DFT results

We ran ωB97X-D3(BJ) on the gas-phase WOF4 + SiCl(CH3)3 ligand-exchange product complex before dissociation into WOClF3 and SiF(CH3)3 (singlet state) and found that its Si-F distance (bond that the reaction forms) is 1.67 Å and its Si-F Mayer bond order (bond that the reaction forms) is 0.80.